Computed values

HSE06 on r2SCAN geometries run on amorphous InGaZnO4 of low density (5.24 g/cm³), Zn atom (neighbours O at 1.84, 1.91 and 1.99 Å; nearest metal Ga at 2.73 Å; 2.75 Å from the defect) at an O vacancy (charge +2; the missing O was bonded to 2 Ga and 1 Zn; nearest metals Zn at 2.8 Å, Ga at 3.0 Å, Ga at 3.1 Å, Ga at 3.1 Å and Zn at 3.1 Å) (remark: such values missed their lab check; a learned potential made the glass; includes a lasting rearrangement of the glass) finished: ⁶⁷Zn quadrupole coupling C_Q (eQV_zz/h) = 48.3 MHz, asymmetry parameter of the nuclear quadrupole interaction = 0.77